Crystal & Space group & System & Functional & Remark & Result & expt. \\
\hline
BiZrLaKO6 & F-43m & - & GGA-PBE & doubtful: it includes the strain energy of another functional's geometry & enthalpy of formation -2.14 eV atom⁻¹ & - \\
Sn8AuPd & C222 & +3% [010] uniaxial strain & MACE-MPA-0 (machine-learned potential) & - & E_strained − E_unstrained 2.897 meV atom⁻¹; uniaxial stress (+ tensile, − compressive) 1.224 GPa & - \\
SnO & Pmn21 & under biaxial strain of +2.4% in the (010) plane, other dimensions fixed & DFT-LDA & - & lowest optical phonon frequency at Γ (imaginary shown as negative) 99.52 cm^-1 & - \\
Hf2AlKO6 & P4/mmm & - & GGA-PBEsol & - & enthalpy of formation -2.55 eV atom⁻¹ & - \\
Al2In2NAs3 & R3m & - & GGA-PBE & doubtful: it includes the strain energy of another functional's geometry & enthalpy of formation -0.20 eV atom⁻¹ & - \\
MgY2O4 & I4/mmm & at 4 GPa & r²SCAN & - & change in cell volume -2.286 % & - \\
Al3NiCoCu & P3m1 & - & PET-OMat-S (machine-learned potential) & - & bulk modulus B_0 149 GPa & - \\
Sb2Se3 & Pnma & +3% [010] uniaxial strain & DFT-LDA & doubtful & electron effective mass m* 0.25 mₑ & unstrained Sb2Se3 (Pnma): electron mass = 2.2 m_e \\
FeCo2Ni & Pmm2 & - & PET-OMat-S (machine-learned potential) & - & G_VRH 81.07 GPa; aggregate Young's modulus Y (VRH) 210.7 GPa; Voigt-Reuss-Hill Poisson ratio ν_VRH 0.299; polycrystalline longitudinal elastic wave velocity v_l 5.691 km s⁻¹; transverse elastic wave velocity in the polycrystal 3.045 km s⁻¹; Θ_D (elastic) 454.8 K & - \\
WSTe & P-6m2 & (0001) in-plane biaxial strain of -2.4% & DFT-LDA & - & mean atomic volume 19.6 Å³/atom & - \\
Mg3SnSi2N6 & P31m & - & PET-OMAD-S (machine-learned potential) & - & mean atomic volume 11.8 Å³/atom & - \\
ordered Ta0.375Nb0.625 & Pmmm & - & MACE-MPA-0 (machine-learned potential) & without LO-TO splitting & highest Γ-point phonon frequency 204 cm^-1 & - \\